| Formula | System | Method | Remark | Result |
|---|---|---|---|---|
| hydroxylated monoclinic ZrO2(-111), with 4.5 bridging OH per nm² | tetrakis(dimethylamido)hafnium adsorbed on a full inhibitor layer of butanal (bound by butanal + H* → C4H9O*; 3.0 per nm²), 1.33 nm² cell | transition-state theory on rev-vdW-DF2//r2SCAN+rVV10 | not checked against measurements; with estimated vibrations | log10 of the rate constant of molecular desorption in s⁻¹ (150 °C) 12.5 |
| Si(100) (2×1) reconstructed surface with every dimer atom capped by one H | pyridine adsorbed, 1.18 nm² surface unit cell | transition-state theory on ωB97M-V//r2SCAN+rVV10 | not checked against measurements | log10 of the rate constant of molecular desorption in s⁻¹ (150 °C) 12.7 |
| methylated amorphous SiO<sub>2</sub> as a model for SiOCH, with 2.8 Si–CH<sub>3</sub> nm⁻² and 1.4 OH nm⁻² | bis(ethylcyclopentadienyl)ruthenium adsorbed on a full inhibitor layer of acetic acid (bound by AcOH + OH* → C2H3O2* + H2O; 0.7 per nm²), 1.45 nm² surface unit cell | transition-state theory on rev-vdW-DF2//r2SCAN+rVV10 | not checked against measurements; one patch of a glass that a learned potential made; the slab may have a lower form; with estimated vibrations | log10 of the rate constant of molecular desorption in s⁻¹ (150 °C) 12.2 |
| amorphous Al<sub>2</sub>O<sub>3</sub> surface with an OH density of 7.2 nm⁻² | bis(tert-butylimido)bis(dimethylamido)molybdenum adsorbed on a full inhibitor layer of bis(dimethylamino)dimethylsilane (bound by SiMe2(NMe2)2 + H* → SiC4H12N* + C2H7N; 1.8 per nm²), 1.11 nm² surface unit cell | transition-state theory on ωB97M-V//r2SCAN+rVV10 | not checked against measurements; crowded by its periodic images; one patch of a glass that a learned potential made; the slab has a lower form; with estimated vibrations | log10 of the rate constant of molecular desorption in s⁻¹ (150 °C) 11.2; log10 of the rate constant of molecular desorption in s⁻¹ (250 °C) 12.9 |
| clean TiN(100) | tricarbonyl(1,3-cyclohexadiene)ruthenium adsorbed on a full inhibitor layer of acetylacetone (enol) (bound by Hacac → C5H7O2* + ½ H2; 3.4 per nm²), 1.78 nm² surface unit cell | transition-state theory on optB88-vdW//r2SCAN+rVV10 | not checked against measurements; its electronic state is in doubt; with estimated vibrations | log10 of the rate constant of molecular desorption in s⁻¹ (150 °C) 11.3; log10 of the rate constant of molecular desorption in s⁻¹ (250 °C) 12.6 |
| non-crystalline Si<sub>3</sub>N<sub>4</sub> with 4.3 surface NH<sub>2</sub> and 4.3 surface NH per square nanometer | (cyclopentadienyl)tris(dimethylamido)hafnium adsorbed on a full inhibitor layer of 2,2,6,6-tetramethyl-3,5-heptanedione (enol) (bound by Hthd + NH2* → C11H19O2* + NH3; 1.7 per nm²), 1.16 nm² surface unit cell | transition-state theory on rev-vdW-DF2//r2SCAN+rVV10 | not checked against measurements; one patch of a glass that a learned potential made; the slab has a lower form; with estimated vibrations | log10 of the rate constant of molecular desorption in s⁻¹ (150 °C) 12.4 |
| amorphous WO3 with 4.1 OH per nm² (a model of tungsten's native oxide) | tetrakis(dimethylamido)hafnium adsorbed on a full inhibitor layer of (dimethylamino)trimethylsilane (bound by SiMe3(NMe2) + H* → SiC3H9* + C2H7N; 2.7 per nm²), 1.46 nm² cell | transition-state theory on r2SCAN+rVV10 | not checked against measurements; one patch of a glass that a learned potential made; with estimated vibrations | log10 of the rate constant of molecular desorption in s⁻¹ (150 °C) 12.4 |
| 4H-SiC(0001), with one OH on each top Si atom | butanethiol adsorbed, 0.98 nm² cell | transition-state theory on ωB97M-V//r2SCAN+rVV10 | not checked against measurements; on the hexagonally stacked one of this polytype's two terraces | log10 of the rate constant of molecular desorption in s⁻¹ (150 °C) 11.7; log10 of the rate constant of molecular desorption in s⁻¹ (250 °C) 12.8 |
| pristine W(110) | tetrakis(ethylmethylamido)hafnium adsorbed on a full inhibitor layer of (dimethylamino)trimethylsilane (bound by SiMe3(NMe2) → SiC5H14N* + ½ H2; 2.0 per nm²), 1.48 nm² surface unit cell | transition-state theory on r2SCAN+rVV10 | not checked against measurements; with estimated vibrations | log10 of the rate constant of molecular desorption in s⁻¹ (150 °C) 12.4 |
| amorphous HfO<sub>2</sub> surface with an OH density of 6.7 nm⁻² | tetrakis(dimethylamido)hafnium adsorbed on a full inhibitor layer of chlorotrimethylsilane (bound by SiMe3Cl + H* → SiC3H9* + HCl; 2.5 per nm²), 1.19 nm² surface unit cell | transition-state theory on rev-vdW-DF2//r2SCAN+rVV10 | not checked against measurements; one patch of a glass that a learned potential made; with estimated vibrations | log10 of the rate constant of molecular desorption in s⁻¹ (150 °C) 11.7 |
| pristine Ru(0001) | (cyclopentadienyl)trimethoxohafnium adsorbed on a full inhibitor layer of bis(dimethylamino)dimethylsilane (bound by SiMe2(NMe2)2 → SiC6H17N2* + ½ H2; 1.9 per nm²), 1.57 nm² surface unit cell | transition-state theory on rev-vdW-DF2//r2SCAN+rVV10 | not checked against measurements; with estimated vibrations | log10 of the rate constant of molecular desorption in s⁻¹ (150 °C) 12.4 |
| Si0.5Ge0.5(100)-(2×1), with one H on each dimer atom | AsH3 adsorbed, 1.22 nm² cell | transition-state theory on HSE06-D3(BJ)//r2SCAN+rVV10 | not checked against measurements; one random arrangement of the alloy | log10 of the rate constant of molecular desorption in s⁻¹ (150 °C) 11.4; log10 of the rate constant of molecular desorption in s⁻¹ (250 °C) 12.0; log10 of the rate constant of molecular desorption in s⁻¹ (350 °C) 12.3; log10 of the rate constant of molecular desorption in s⁻¹ (450 °C) 12.6 |
| pristine Ir(111) | full inhibitor layer of aniline (bound by aniline → aniline*), inhibitor coverage 1.3 nm⁻² (molecules), 1.59 nm² cell | transition-state theory on rev-vdW-DF2//r2SCAN+rVV10 | r2SCAN+rVV10 missed its lab check on layers' densities and losses; one more molecule would fit | log10 of the rate constant of molecular desorption in s⁻¹ (150 °C) -2.6; log10 of the rate constant of molecular desorption in s⁻¹ (250 °C) 1.9; log10 of the rate constant of molecular desorption in s⁻¹ (350 °C) 4.9; log10 of the rate constant of molecular desorption in s⁻¹ (450 °C) 7.0 |
| bare Cu(110) | tetrakis(dimethylamido)hafnium adsorbed on a full inhibitor layer of butanethiol (bound by BuSH → C4H9S* + ½ H2; 5.6 per nm²), less one molecule per cell,, 1.08 nm² cell | transition-state theory on rev-vdW-DF2//r2SCAN+rVV10 | not checked against measurements; with estimated vibrations | log10 of the rate constant of molecular desorption in s⁻¹ (150 °C) 12.5 |
| amorphous Ta<sub>2</sub>O<sub>5</sub> surface with an OH density of 4.7 nm⁻² | tricarbonyl(trimethylenemethane)ruthenium adsorbed on a full inhibitor layer of aniline (bound by aniline + OH* → C6H6N* + H2O; 3.9 per nm²), 1.27 nm² surface unit cell | transition-state theory on HSE06-D3(BJ)//r2SCAN+rVV10 | not checked against measurements; one patch of a glass that a learned potential made; the slab has a lower form; with estimated vibrations | log10 of the rate constant of molecular desorption in s⁻¹ (150 °C) 12.2 |
| model native oxide of Cu: Cu<sub>2</sub>O(100), bridging OH coverage 5.6 per nm² | tetrakis(dimethylamido)hafnium adsorbed on a full inhibitor layer of butylphosphonic acid (bound by BuPO3H2 + OH* → PC4H10O3* + H2O; 5.6 per nm²), less one molecule per cell,, 1.43 nm² surface unit cell | transition-state theory on rev-vdW-DF2//r2SCAN+rVV10 | not checked against measurements; the reference layer relaxed to a lower form; with estimated vibrations | log10 of the rate constant of molecular desorption in s⁻¹ (150 °C) 12.9 |